The (11-20) facet of α-GaLiO2 (thickness t = 4.3 Å) was studied in HSE06@PBE, where its computed band gap equals 3.73 eV. When bulk GaLiO2 (orthorhombic, Pna21) is measured, the band gap is 5.6 eV.
Within LDA, the (100) surface of Ti3MoN2 [Imm2] (4.1 Å film) is found to have a computed band gap of 0.00 eV.
The (1 1 0) facet of Co [#225] (thickness t = 4.9 Å) was studied in PBEsol, where its computed band gap equals 0.00 eV. Measurements on bulk Co (A1, Fm-3m) find a band gap of 0 eV (metallic, no gap).
Al2As2GaInSb2 [#6] was studied in HSE06 (remark: doubtful: the step to a band edge, which was taken from another method's bands, may not hold here), where its computed band gap equals 0.00 eV.